Computed values

DFT (r2SCAN) predicts that monoclinic SrMg2Ga2N4 [C2/m, #12] has a bulk modulus of 127 GPa. DFT (r2SCAN) gives cubic RbGeI3 a bulk modulus of 20 GPa. r2SCAN+rVV10 predicts that orthorhombic MgCd2O3 [Imm2, #44] has a bulk modulus of 115 GPa. DFT (r2SCAN) gives strontianite (SrCO3) [Pnma, #62] a bulk modulus of 65 GPa. When SrCO3 (Pnma) is measured, the bulk modulus is 59 GPa (strontianite (aragonite type), single crystal, 298 K, adiabatic, from single-crystal stiffnesses, Brillouin spectroscopy).